DFT results

| formula | symmetry | theory | result |
|---|---|---|---|
| Al2 C3 N6 | #167 | DFT-r2SCAN | principal component of the electric field gradient at the aluminum site -0.094 ×10²¹ V/m²; asymmetry parameter η of the Al EFG tensor 0.00; Al quadrupolar coupling magnitude 0.334 MHz; maximum aluminum nuclear quadrupole resonance (NQR) frequency 0.100 MHz; principal component of the electric field gradient at the carbon site -4.30 ×10²¹ V/m²; asymmetry parameter η of the C EFG tensor 0.31 |
| CsRbKSb | P-3m1 | r²SCAN+rVV10 | principal component of the electric field gradient at the cesium site -4.25 ×10²¹ V/m²; asymmetry parameter η of the Cs EFG tensor 0.00; Cs quadrupolar coupling magnitude 0.352 MHz; maximum cesium nuclear quadrupole resonance (NQR) frequency 0.075 MHz; principal component of the electric field gradient at the rubidium site -2.29 ×10²¹ V/m²; asymmetry parameter η of the Rb EFG tensor 0.00 |
| BaY2Mg3 | P4/mmm | DFT-r2SCAN | principal component of the electric field gradient at the barium site -12.4 ×10²¹ V/m²; asymmetry parameter η of the Ba EFG tensor 0.00; Ba quadrupolar coupling magnitude 70.8 MHz; maximum barium nuclear quadrupole resonance (NQR) frequency 35.4 MHz; principal component of the electric field gradient at the yttrium site 3.13 ×10²¹ V/m²; asymmetry parameter η of the Y EFG tensor 0.00 |
| Au8 Sc1 Zn4 | #139 | DFT-r2SCAN | principal component of the electric field gradient at the scandium site 3.18 ×10²¹ V/m²; asymmetry parameter η of the Sc EFG tensor 0.00; Sc quadrupolar coupling magnitude 16.9 MHz; maximum scandium nuclear quadrupole resonance (NQR) frequency 3.63 MHz; principal component of the electric field gradient at the zinc site 2.73 ×10²¹ V/m²; asymmetry parameter η of the Zn EFG tensor 0.44 |